Computed values

Cs2CeI3Br3 (P1, triclinic) / MS2 (remark: doubtful: it includes the strain energy of another functional's geometry) / mixing enthalpy with respect to P-3m1 Cs2CeBr6 and P-3m1 Cs2CeI6: 4.774 meV atom⁻¹
Cs2CeI5Br (Cm, monoclinic) / HSE06 (remark: doubtful: this method may have relaxed the cell to another structure than the given one) / mixing enthalpy with respect to P-3m1 Cs2CeBr6 and P-3m1 Cs2CeI6: 0.916 meV atom⁻¹